DFT results

Within LC-ωPBE-D3(BJ)/SMD//B3LYP-D4, hydrolytic Si–N scission by liquid H2O in a Si(NHSiH3)(NH2)2-NH2 cluster representing silicon nitride (associative reaction in pure water with 3 more waters included explicitly) (remark: this method missed its lab check) is found to have a fourth transition-state free energy with respect to infinitely separated reactants (silicon–nitrogen bond cleavage, 25 °C) of -9.8 kJ/mol and a ΔG(separated reactants → product complex) at 25 °C of -54.4 kJ/mol.
Within ωB97M-V/SMD//B3LYP-D4, the aqueous cleavage of the Si-N bond of Si(NH2)2(OH)-NHSiH3 (a cluster model of silicon nitride) by HF with acetic acid (3 further explicit waters, etchant at 1 mol/L, its parts already together, associative path) (remark: this method missed its lab check) is found to have a Gibbs free energy change at 25 °C from the separated reactants to transition state 4 (in which 2 H transfers occur) of -4.0 kJ/mol, a Gibbs free energy of the fourth intermediate (adduct) relative to the separated reactants at 25 °C of -82.3 kJ/mol, a free-energy difference at 25 °C (fifth transition state, with Si–N cleavage, minus separated reactants) of -59.0 kJ/mol and a ΔG(separated reactants → product complex) at 25 °C of -94.5 kJ/mol.
Within LC-ωPBE-D3(BJ)/SMD//B3LYP-D4, the H3PO4-aided reaction of Si(NH2)3-NH2 (SiN cluster model) with liquid water to break the Si-N bond (3 added explicit waters, c(etchant) = 1 mol/L, along the associative path) (remark: this method missed its lab check) is found to have a fourth transition-state free energy with respect to infinitely separated reactants (silicon–nitrogen bond cleavage, 25 °C) of -40.8 kJ/mol and a ΔG(separated reactants → product complex) at 25 °C of -138.5 kJ/mol.
hydrolytic Si–N scission by liquid H2O in a SiF3-NHSiH3 cluster representing silicon nitride (associative reaction in pure water with 3 more waters included explicitly) was studied in DLPNO-CCSD(T)/CBS//B3LYP-D4 plus ωB97M-V/SMD solvation (remark: this method missed its lab check; no saddle was found, so a constrained structure stands in for it), where its fourth transition-state free energy with respect to infinitely separated reactants (silicon–nitrogen bond cleavage, 25 °C) equals -0.1 kJ/mol.